Computed values

We ran DFT-r2SCAN on MnRhPt2 (Cmmm) and found that its mean atoms-in-molecules (AIM) charge on Mn is 1.00 e, its mean atoms-in-molecules (AIM) charge on Rh is 0.05 e and its mean atoms-in-molecules (AIM) charge on Pt is -0.53 e. We ran DFT-r2SCAN on Sc6Al2N (Fm-3m) and found that its number of interstitial electrons per formula unit is 0.73.